DFT results

Formula; Space group; Functional; Result
Rh6B2P; C2/m; r²SCAN; "interband contribution to ε2 at 0.5 eV 65; interband contribution to ε2 at 0.75 eV 35; interband contribution to ε2 at 1 eV 32; interband contribution to ε2 at 1.25 eV 29; interband contribution to ε2 at 1.5 eV 29; interband contribution to ε2 at 2 eV 17"
orthorhombic GaAg2BaS4; I222; r²SCAN; Fermi-level density of states 0.43 per eV per atom
monoclinic V2PdS5; C2/m; r²SCAN; atomic volume 17.6 Å^3/atom
monoclinic NiY4SeS2; P2/m; r²SCAN; "EFG tensor eigenvalue Vzz for Ni -4.48 ×10²¹ V/m²; EFG asymmetry parameter η at the Ni site 0.67; absolute value of eQV_zz/h at the nickel nucleus 17.6 MHz; highest Ni NQR frequency 9.40 MHz; EFG tensor eigenvalue Vzz for Se 2.65 ×10²¹ V/m²; EFG asymmetry parameter η at the Se site 0.45"
rhombohedral VMg3Br8; R-3m; r2SCAN+U+rVV10; "occupation n_3d per V atom 3.7; normalized first moment of the occupied V 3d projected density of states about the VBM -0.71 eV; occupation n_4p per Br atom 5.6; normalized first moment of the occupied Br 4p projected density of states about the VBM -2.95 eV"
monoclinic RuAgF7; P2_1/c; r2SCAN+rVV10; "11 component of the elastic stiffness tensor in Voigt notation 48.8 GPa; 12 component of the elastic stiffness tensor in Voigt notation 15.7 GPa; 13 component of the elastic stiffness tensor in Voigt notation 22.8 GPa; 22 component of the elastic stiffness tensor in Voigt notation 37.8 GPa; 23 component of the elastic stiffness tensor in Voigt notation 11.9 GPa; 33 component of the elastic stiffness tensor in Voigt notation 46.2 GPa"
rhombohedral CuNi8Y3; R3m; r²SCAN; "average QTAIM atomic volume of Y 13.9 Å3; average QTAIM atomic volume of Ni 14.2 Å3; average QTAIM atomic volume of Cu 14.7 Å3"
monoclinic InMg; C2/m; r²SCAN; minimum magnesium–indium bond distance d_min 3.08 Å
hexagonal NiTi3Zr3Sb2; P-62m; r²SCAN; D_calc 6.81 g/cm3
monoclinic Zr3Te; P2_1/m; r²SCAN; "average Zr Bader charge 0.47 e; average Te Bader charge -1.40 e"
monoclinic Ga3CuMg3; C2/m; r²SCAN; "interband contribution to ε2 at 3 eV 17; interband contribution to ε2 at 5 eV 3.4"
cubic YNaK2F6; -; r2SCAN with spin–orbit coupling; "spin splitting of the valence band 0.00 meV; coefficient α of the SOC-induced valence-band spin splitting 0.00 eV Å; conduction-electron spin splitting 0.00 meV; spin-splitting parameter α of the conduction band 0.00 eV Å"
monoclinic KGdP2O7·2H2O; P2_1/c; r²SCAN; "absolute value of eQV_zz/h at the gadolinium nucleus 228 MHz; highest Gd NQR frequency 116 MHz"
cubic Ni4MgPr; F-43m; r²SCAN; "average Pr Bader charge 1.22 e; average Mg Bader charge 1.52 e; average Ni Bader charge -0.68 e"
monoclinic C8H4MnO4; P2/c; HSE06; theoretical lowest direct bandgap 3.50 eV
triclinic MnV3P6O24; P1; r2SCAN+U; bulk modulus K 66 GPa